{"formula": "Y3InO6", "sg": "R-3", "case": "Zn substituting for In (site 2 of 2), 1 in 4", "xc": "r²SCAN", "total spin moment m_s of the cell [μ_B]": 1, "max. atomic spin moment m_s [μ_B]": 0.123}
{"formula": "NiCdRb2F6", "sg": "Fm-3m", "case": "V_Rb^0 defect, periodic cell with 30 atoms", "xc": "r²SCAN", "remark": "not the ground state; doubtful: the run may have ended in a false, metastable or unconverged electronic or spin state", "total spin moment m_s of the cell [μ_B]": 7, "max. atomic spin moment m_s [μ_B]": 1.982}
{"formula": "Mg4BaGe3", "sg": "P4/mmm", "case": "V_Ge^0 defect (8-fold site), relative to the pure elements, supercell of 32 atoms", "xc": "HSE06", "remark": "doubtful: it includes the strain energy of another functional's geometry", "formation energy E_f [eV]": 2.5}
{"formula": "Y2NBr3", "sg": "C2/m", "xc": "SevenNet-l3i5+D3(BJ) (machine-learned potential)", "K_0 [GPa]": 23}
{"formula": "HfNb2Si2C5", "sg": "Cm", "xc": "HSE06", "D(E) averaged from about 0.4 eV below to about 0.4 eV above E_F [states/eV per atom]": 0.249}
{"formula": "Ga5AlN5As", "sg": "P3", "xc": "HSE06", "elastic tensor component C13 [GPa]": 82.65, "elastic tensor component C33 [GPa]": 341.7, "elastic tensor component C44 [GPa]": 82.51, "isotropic Poisson ratio (VRH)": 0.257, "hardness (Vickers, empirical estimate) [GPa]": 14.49}
{"formula": "chalcopyrite ZnGeAs2", "case": "Ta_Ge defect, 25% Ta doping", "xc": "rev-vdW-DF2", "calculated max. energy gap near E_F [eV]": 0.344, "calculated electronic gap between occupied and empty levels [eV]": 0.000, "experiment": "undoped ZnGeAs2 (chalcopyrite, I-42d): band gap = 1.15 eV (300 K)"}
{"formula": "Pd2P", "sg": "Fm-3m", "case": "(110) face, 10.0 Å thick layer", "xc": "PBEsol", "work function Φ [eV]": 4.8}
{"formula": "PtPd3Te8", "sg": "C2/m", "case": "neutral Pd interstitial, 36-atom cell", "xc": "HSE06", "D(E) averaged from about 0.4 eV below to about 0.4 eV above E_F [states/eV per atom]": 0.375}
{"formula": "Nb3In", "sg": "Pm-3n", "case": "V substituting for In, 1 in 8", "xc": "MS1", "D(E) averaged from about 0.4 eV below to about 0.4 eV above E_F [states/eV per atom]": 1.148}
{"formula": "CrWB", "sg": "Immm", "case": "V_Cr^0 defect, relative to the pure elements, supercell of 30 atoms", "xc": "PET-OMat-S (machine-learned potential)", "formation energy E_f [eV]": 2.6}
{"formula": "Rh6Mg2C", "sg": "Fm-3m", "case": "Ge_C defect, sublattice concentration 1/4", "xc": "PBEsol", "D(E) averaged from about 0.4 eV below to about 0.4 eV above E_F [states/eV per atom]": 0.853}
{"formula": "BaMgAu2Ga", "sg": "I-4m2", "case": "Cd substituting for Au, 1 in 10", "xc": "r2SCAN+SOC", "D(E) averaged from about 0.4 eV below to about 0.4 eV above E_F [states/eV per atom]": 0.516}
{"formula": "CuP2", "sg": "P21/c", "case": "neutral H interstitial, 24-atom cell, Cu-rich", "xc": "r²SCAN", "remark": "doubtful: it includes the strain energy of another functional's geometry", "formation energy E_f [eV]": 1.6}
{"formula": "Cu2Ba3Si4", "sg": "C2/m", "xc": "r2SCAN+rVV10", "D(E) averaged from about 0.4 eV below to about 0.4 eV above E_F [states/eV per atom]": 0.511}
{"formula": "Co3Rh", "sg": "P63/mmc", "xc": "PBEsol+DMFT", "highest long-lived on-site d-electron moment in the paramagnetic (PM) phase [μ_B]": 0.723, "largest instantaneous d-shell magnetic moment [μ_B]": 1.630, "QP mass enhancement": 1.995}
{"formula": "β-B2O3", "case": "(010) face, 4.6 Å thick layer", "xc": "HISS", "E_vac − E_CBM [eV]": 0.7}
{"formula": "ZrPdAg", "sg": "P63/mmc", "xc": "PET-OMAD-S (machine-learned potential)", "volume per atom [Å³/atom]": 18}
{"formula": "AlIrMn2", "sg": "F-43m", "case": "(110) face, 4.1 Å thick layer", "xc": "PBEsol", "surface energy σ [J/m^2]": 2.6}
{"formula": "Y2Cu3Zn4Al", "sg": "P-4m2", "case": "Pb substituting for Al, 1 in 4", "xc": "PET-OMAD-S (machine-learned potential)", "substitution energy E_sub [eV]": 0.8}
{"formula": "BiSnSe3", "sg": "P21/m", "case": "(010) face, 6.0 Å thick layer", "xc": "PET-OMat-S (machine-learned potential)", "surface energy σ [J/m^2]": 0.3}
{"formula": "RhZnLa2O6", "sg": "P21/c", "case": "(010) face, 8.5 Å thick layer", "xc": "PBEsol", "D(E) averaged from about 0.2 eV below to about 0.2 eV above E_F [states/eV per atom]": 0.459, "near-E_F spin polarization [%]": -67.71, "max. atomic spin moment m_s [μ_B]": 0.498}
{"formula": "PdRuLaSi2", "sg": "I-4m2", "case": "(100) face, 8.2 Å thick layer", "xc": "PBEsol", "surface energy σ [J/m^2]": 1.7}
{"formula": "BiTi3", "sg": "I4/mcm", "xc": "PET-OMAD-S (machine-learned potential)", "shear modulus (VRH average) [GPa]": 43.77, "VRH-averaged elastic modulus E [GPa]": 113.9, "elastic tensor component C11 [GPa]": 167.7, "elastic tensor component C12 [GPa]": 70.60, "elastic tensor component C13 [GPa]": 57.91, "elastic tensor component C33 [GPa]": 152.7}